Calculated properties

Formula & Case & Method & Remark & Result \\
\hline
zinc-blende GaP & complex formed by substitutional nitrogen on the phosphorus site and substitutional magnesium on the gallium site, charge -1, C3v symmetry, local vibrational mode: the 3rd highest of 3, in a phonon gap & DFT-r2SCAN & its lab check passed, but had no case like this & Δω$_{harm}$ (²⁴Mg → ²⁶Mg at the defect Mg) -3.0 cm-1 \\
wurtzite GaN & complex formed by substitutional phosphorus on the nitrogen site and substitutional fluorine on the nitrogen site, charge +2, Cs symmetry, local vibrational mode: the 2nd highest of 4, in a phonon gap & DFT-r2SCAN & its lab check passed, but had no case like this; less sure, as it changed much in a smaller cell & ¹⁴N → ¹⁵N isotope shift of the harmonic frequency for substitution at a nearby N atom -6.0 cm-1 \\